According to DFT-PBE, the (001) surface of B20 MnSi (P213) (4.5 Å film) has a magnetic moment of 1.1 μB per atom.
At the DFT-PBE level, the (10-10) surface of MnZnTe2 (P-3m1) (14.2 Å film) shows a magnetic moment of 1.2 μB per atom.